Task: estimate the DFT-PBEsol result for Nb2As3 in C2/m.
Answer: N(E) within ~0.4 eV of E_F 0.499 states/eV per atom

Q: What does DFT-HSE06 give for W6Se3S in Amm2 (remark: doubtful: it includes the strain energy of another functional's geometry)?
A: The ΔE_f is 0.18 eV per atom.

Task: estimate the MS2 result for As_{W} in D019 WIr3 in P63/mmc (1 out of 6) (remark: doubtful: it includes the strain energy of another functional's geometry).
Answer: substitution energy E_sub 2.12 eV

Task: estimate the SevenNet-0 (machine-learned potential) result for neutral Al_{Ti} in TiRu3Al2 in P4/mmm (pure-element reservoirs, 24-atom supercell).
Answer: formation enthalpy 0.21 eV